Computed values

compound & system & theory & mean bond length from V to ammonia [Å] & mean bond length from V to oxo [Å] & mean bond length from V to water [Å] & number of hydrogen bonds donated to the outer waters & number of hydrogen bonds accepted from the outer waters \\
\hline
aqueous species VO(NH$_3$)(H$_2$O)$_4$²⁺ & octahedral, spin multiplicity 2 & B3LYP-D4/C-PCM with 12 explicit outer waters & 2.121 & 1.587 & 2.097 & 9 & 2 \\